When a single Pb adatom on Cu(100) is calculated with r2SCAN+rVV10 (remark: this method missed its lab check on metal adatoms), the E_ads (vs. isolated atom, negative = bound) is -3.653 eV.

We ran r2SCAN+rVV10 on a Zn adatom on Rh(100) (remark: this method missed its lab check on metal adatoms; the program warned about an electronic state) and found that its E_ads (vs. isolated atom, negative = bound) is -2.720 eV.

When a Co adatom on Ru(10-10) is calculated with DFT (PBEsol) (remark: the same calculation in r2SCAN+rVV10 missed its lab check on metal adatoms), the E_ads (vs. isolated atom, negative = bound) is -5.210 eV.

When a single Ni adatom on Ir(111) under 3% of biaxial tension is calculated with RPBE (remark: the same calculation in r2SCAN+rVV10 missed its lab check on metal adatoms), the E_ads (vs. isolated atom, negative = bound) is -3.746 eV.

When a single Si adatom on monolayer 1T-PtS2 is calculated with DFT (PBEsol) (remark: not checked against measurements), the E_ads (vs. isolated atom, negative = bound) is -2.607 eV.